Simulation summary

| compound | case | method | internuclear distance of the Co–F bond [Å] |
|---|---|---|---|
| CoF4²⁻ ion in water solution | tetrahedral, quartet | B3LYP-D4/C-PCM with no outer waters | 1.948 |